Calculated properties

With r2SCAN, we obtain for KPt2Te3 (R-3m, #166) a net magnetization of 0.00 μB/atom.

With r2SCAN, we obtain for VCoB2 (Amm2) a ρ of 6.42 g cm⁻³, a cohesive energy E_c of 5.93 eV/atom and a DOS at E_F of 0.528 per eV per atom.